Calculated properties

Crystal, Symmetry, Functional, Shear modulus [GPa], Young's modulus [GPa]
Ba4Au7SbF32, P1, r²SCAN, 11, 28
CaPd2Pt3, P6/mmm, r²SCAN, 73, 191
pyroxene-type BiGaO3, -, r²SCAN, 44, 114
Hf5TiC5, C2/m, r²SCAN, 156, 378